Computed values

With hybrid DFT (HSE06), we obtain for ordered In0.625Ga0.375As in Pmm2, #25 (Pmm2 ordering, 54% unlike pairs) (remark: doubtful: it includes the strain energy of another functional's geometry) an energy relative to the Pmm2 ordering with 38% unlike pairs of 0.067 meV atom⁻¹.